Q: What does PET-MAD-S 1.6 (machine-learned potential) give for CdSiF6 [R-3]?
A: The lowest zone-center optical phonon frequency (negative if imaginary) is 118.0 cm⁻¹.

Task: estimate the PBEsol result for Cd4SSe3 [Pmmm] (on the lattice of Sn4SSe3).
Answer: lowest zone-center optical phonon frequency (negative if imaginary) -114.5 cm⁻¹

Task: estimate the r2SCAN result for Cs2Mg2PBi [P4mm].
Answer: lowest zone-center optical phonon frequency (negative if imaginary) 50.10 cm⁻¹, average lattice thermal conductivity at 300 K 1.647 W/m-K, lattice contribution to the thermal conductivity normal to the c axis at 300 K 2.194 W/m-K, lattice contribution to the c-axis thermal conductivity at 300 K 0.554 W/m-K and κ_l,avg (300 K, no isotope scattering) 1.657 W/m-K

Q: What does PBEsol give for Ba2BiTaO6 [C2/m]?
A: The lowest zone-center optical phonon frequency (negative if imaginary) is 62.29 cm⁻¹.